compound & case & theory & Bader charge of the Ge atom (defect charge +4) [e] \\
\hline
zinc selenide & Ge substitutional on Se & DFT (r2SCAN) & 0.72 \\